Calculated properties

crystal & symmetry & case & theory & remark & defect formation enthalpy ΔH$_f$ [eV] \\
\hline
Sc$_5$Sb$_4$Se & Immm, No. 71 & neutral Sb self-interstitial (Sb$_\text{i}$), 30-atom supercell, referenced to the pure elements & PBEsol & - & 3.21 \\
HgAg$_2$GeTe$_4$ & I$\bar{4}$, No. 82 & neutral missing Ag atom (V$_\text{Ag}$) (site 2 of 2), 32-atom supercell, referenced to the pure elements & LDA & - & 0.39 \\
lanthanum iridium zinc germanide (La$_2$Ir$_4$ZnGe$_3$) & P$\bar{4}$m2, No. 115 & neutral Ge antisite on the Ir site (Ge$_\text{Ir}$) (site 1 of 3), 30-atom supercell, referenced to the pure elements & PBEsol & - & 1.43 \\
intermetallic PdCuSn$_4$ & Fmmm, No. 69 & neutral missing Sn atom (V$_\text{Sn}$), 24-atom supercell, referenced to the pure elements & PET-MAD-S 1.6 (machine-learned potential) & - & 0.23 \\
barium sulfide (Ba$_2$S) & P4/nmm, No. 129 & neutral S self-interstitial (S$_\text{i}$), Ba-rich environment, 24 atoms per supercell & rev-vdW-DF2 & doubtful: it includes the strain energy of another functional's geometry & 0.06 \\
tetragonal perovskite NbSrO$_3$ & I4/mcm, No. 140 & neutral missing O atom (V$_\text{O}$) (6-fold site), 40-atom supercell, referenced to the pure elements & PBEsol & - & 6.16 \\
HfZr2MoN4 & P3m1 & neutral N interstitial, 32-atom cell, from the pure elements & HSE06 & doubtful: it includes the strain energy of another functional's geometry & 1.59 \\
PbSnSSe & P2/m & neutral Pb vacancy (next to 4 S and 2 Se), 32-atom cell, from the pure elements & LAK & doubtful: it includes the strain energy of another functional's geometry & 0.97 \\
intermetallic Pd$_3$Au$_{13}$ & Amm2, No. 38 & neutral missing Au atom (V$_\text{Au}$) (site 3 of 7), Pd-rich environment, 32 atoms per supercell & HSE06 & doubtful: it includes the strain energy of another functional's geometry & 0.81 \\
intermetallic CoCuAl & P3m1, No. 156 & neutral missing Cu atom (V$_\text{Cu}$), 27-atom supercell, referenced to the pure elements & r²SCAN & - & 1.32 \\
In2Al2AsSb3 & Pm & neutral As-on-Al antisite (next to 1 As and 3 Sb), 32-atom cell, from the pure elements & OFR2 & doubtful: it includes the strain energy of another functional's geometry & 1.57 \\
intermetallic Ba$_2$SrPd$_9$ & C2/m, No. 12 & neutral missing Ba atom (V$_\text{Ba}$), 36-atom supercell, referenced to the pure elements & PET-MAD-S 1.6 (machine-learned potential) & - & 3.16 \\
B$_5$PAs$_3$Sb & R3m, No. 160 & neutral B antisite on the As site (B$_\text{As}$) (site 3 of 3), 40-atom supercell, referenced to the pure elements & revTPSS & doubtful: it includes the strain energy of another functional's geometry & 2.05 \\
BiSBr & P21/m & neutral S vacancy, 24-atom cell, from the pure elements & r2SCAN+D4 & - & 1.68 \\
lutetium titanium oxide (Lu$_2$TiO$_5$) & C2/c, No. 15 & neutral missing O atom (V$_\text{O}$) (site 2 of 3), 32-atom supercell, referenced to the pure elements & HSE06 & doubtful: it includes the strain energy of another functional's geometry & 6.35 \\
TiCuAl4 & I4/mmm & neutral Al-on-Cu antisite, 24-atom cell, from the pure elements & r²SCAN & - & -0.71 \\